* interstitial O near the interface of orthorhombic Hf0.5Zr0.5O2(100) on amorphous Al2O3, 2.4 Å into the amorphous Al2O3 from interface 1, bonded to 4 Al at charge 0, bonded to 3 Al at charge -2: DFT-HSE06 (remark: one site in one model; this method missed its lab check) isotropic 17O hyperfine splitting constant of the atom bearing the most spin density, in the -1 charge state -49.6 MHz
* diamond-cubic Ge [Fd3̄m, No. 227], substitutional Sn impurity next to a F interstitial defect (Sn_{Ge}–Fᵢ), at the measured lattice, charge +1, atom: Ge with 1 F at 1.88 Å and 3 Ge at 2.42 to 2.43 Å, 1.9 Å from the defect: HSE06 ΔSCF on r2SCAN geometries (remark: such values missed their lab check; one k-point can split like atoms by about 0.3 eV) change in germanium 2p binding energy from its perfect-crystal value 0.97 eV
* GaInZnO₄ [R3m, No. 160], K atom occupying an In lattice site (KIn), ordered model, charge -2, no free-carrier scattering, 1e20 defects/cm³, averaged over directions: PBEsol (partly with r2SCAN force constants) + T-matrix and Boltzmann transport (remark: the same calculation in r2SCAN missed its lab check on dopants that give free carriers; the defect's scattering is probably a little low; the real, disordered material conducts heat much less well; probably a little high, from the phonon mesh) lattice thermal conductivity reduction at room temperature 14 %, excess thermal resistivity at room temperature 6.9 m K/kW
* single Ir adatom at an Ru-substituted A-type step of Ir(111), with every second edge atom replaced by Ru: transition-state theory on PBEsol (remark: the same calculation in r2SCAN+rVV10 missed its lab check on barriers; the added element's arrangement is assumed; the prefactor is assumed, and may be tenfold off) single-path rate of adatom descent at the step via atomic exchange at 25 °C 5.3e+06 s⁻¹, single-path rate of adatom descent at the step via atomic exchange at 100 °C 7.6e+07 s⁻¹, single-path rate of adatom descent at the step via atomic exchange at 250 °C 1.6e+09 s⁻¹
* wurtzite GaN [P63mc], Sr on Ga's site, charge 0, spin 1/2, about Cs symmetry, nucleus: Ga with 4 N at 1.92 to 1.98 Å, 1.98 Å from the atom with the most spin: DFT-HSE06 (remark: the isotropic part lacks core polarization) isotropic hf interaction constant a of ⁶⁹Ga -71.4 MHz, Ga-69 dipolar hyperfine constant A_dip (A∥ = A_iso + 2A_dip) -2.41 MHz
* the aqueous half-reaction [TiOCl2(H2O)3] + H⁺ + e⁻ ⇌ [TiCl2(OH)(H2O)3]: PBE0-D3(BJ)/SMD//B3LYP-D4 with no outer waters (remark: the same calculation in ωB97M-V/SMD missed its lab check; the method's mean absolute error on like measurements is 0.38 V; a structure keeps a stray imaginary mode) standard-state reduction potential referenced to SHE 0.14 V
* Al₃Nb [I4/mmm, No. 139], D022 structure, in tension along [111], other stresses relaxed: DFT-r2SCAN lateral strain ε_lat normal to the plane containing the load axis and [11̄0] at 1% longitudinal tensile strain -0.2 %, lateral strain ε_lat normal to the plane containing the load axis and [11̄0] at 2.5% longitudinal tensile strain -0.5 %, lateral strain ε_lat normal to the plane containing the load axis and [11̄0] at 5% longitudinal tensile strain -0.9 %, lateral strain ε_lat normal to the plane containing the load axis and [11̄0] at 7.5% longitudinal tensile strain -1.4 %, lateral strain ε_lat normal to the plane containing the load axis and [11̄0] at 10% longitudinal tensile strain -1.9 %, lateral strain ε_lat normal to the plane containing the load axis and [11̄0] at 12.5% longitudinal tensile strain -2.4 %
* bixbyite Y₂O₃, Ge atom occupying an Y lattice site next to a vacancy on the O sublattice (GeY–VO), charge 0, spin 1/2, on the Y site with 6 O at a mean 2.28 Å, about C1 symmetry, nucleus: O with 1 Ge at 1.92 Å and 3 Y at 2.32 to 2.43 Å, 1.92 Å from the atom with the most spin: r2SCAN on HSE06 geometries (remark: this charge is never the stable one) electric quadrupole interaction constant eQV_zz/h of O-17 -3.01 MHz, spin density integrated over the atom's Voronoi cell 0.044 electrons
* dissociation of adsorbed SiFCH₃ into adsorbed CH₃ and SiF on Si/Ti-terminated C54-TiSi₂(131) (axis setting a < b < c): rev-vdW-DF2 (remark: a reactant or product has no intact minimum) d_TS(C-Si), breaking bond 3.97 Å, TS imaginary mode frequency with a frozen slab (absolute value) 48 1/cm, Q_ads^TS (Bader, net) -0.77 e
* α-cristobalite SiO₂(101) slab terminated by 2.4 Me3SiO and 2.4 OH groups per nm² of surface, C atom (in a molecule with no bond to the surface; bonded to N and 3 C; one of 2 alike) of intact adsorbed Mo(NtBu)2(NMe2)2, coverage 0.61 per nm²: r2SCAN on r2SCAN+rVV10 geometries (remark: one of several forms of this termination) Bader charge on C in the ground state 0.47 e, net Bader charge of the core-ionized carbon atom, core-hole charge included -0.66 e, adsorbate Bader electron gain in the core-hole state (overstates charge transfer) 0.05
* Re [P6₃/mmc, No. 194], freestanding [21̄1̄0]-oriented nanowire, 0.64 nm in diameter,, 6 atoms per repeat: RPBE on rescaled r2SCAN geometries (remark: this method missed its lab check on elements' work functions) Φ 4.18 eV
* amorphous In-Zn oxide (In:Zn = 5:1), O atom (bonded to 3 In; 3.08 Å from the defect) at an O vacancy with one H 2.1 Å away (charge -1; as H on metal; the missing O was bonded to 3 In; the metals nearest to the vacant site are In at 1.7 Å, In at 1.8 Å, In at 2.2 Å, In at 3.6 Å and In at 3.9 Å): HSE06 on r2SCAN geometries (remark: such values missed their lab check; a learned potential made the glass; the structure isn't a minimum in HSE06; metals trap two of the electrons, and in HSE06 such forms are almost never as stable as charge +1) ¹⁷O NMR quadrupolar coupling parameter C_Q 6.32 MHz